Calculated properties

| formula | space group | system | method | remark | result |
|---|---|---|---|---|---|
| ZnZr8N4 | I4/m, no. 87 | neutral N vacancy (V_N), N-rich regime | r²SCAN | - | formation energy 4.22 eV |
| SrPdO3 | Cmcm, no. 63 | - | r²SCAN | - | magnetic moment 0.00 μB per atom |
| LiCa2Mg12Ni4AlO20 | Cm, no. 8 | - | r2SCAN+U+rVV10, without spin-orbit coupling, over all directions | - | electron effective mass 2.83 electron masses |
| corundum-type Mg4Ta2O9 | - | - | r²SCAN | - | shear modulus 86 GPa; Young's modulus 219 GPa |
| Hf2O(AsO4)2 | C2/m | - | HSE | - | theoretical least direct gap 6.35 eV; theoretical band gap with spin-orbit coupling 6.28 eV |
| In3GaSe3 | Pnnm | - | HSE | - | theoretical band gap 1.04 eV |
| SrLa2W2ReN9 | P-1, no. 2 | neutral N vacancy (V_N), N-rich regime | r²SCAN | - | formation energy 1.99 eV |
| Ba6Hf3S13 | P2, no. 3 | - | r2SCAN+rVV10 | - | theoretical band gap 0.62 eV |
| Sc5Th2Zr3C2N8 | Cm, no. 8 | - | r²SCAN | - | formation energy -1.75 eV per atom |
| Al12O17 | Cmcm, no. 63 | - | r2SCAN+rVV10 | - | bulk modulus 160 GPa |
| Ba8Zr3TiSe2S14 | P4mm, no. 99 | (100) face | r2SCAN+rVV10 | about 0.9 eV less on a face of like energy; a learned potential puts a cut that couldn't be used 0.07 J/m² lower; the crystal distorts in a learned potential | semilocal electron affinity 5.11 eV; semilocal ionisation energy 5.60 eV |
| Sr2TaO3N | Immm, no. 71 | - | r²SCAN | - | shear modulus 86 GPa; Young's modulus 217 GPa |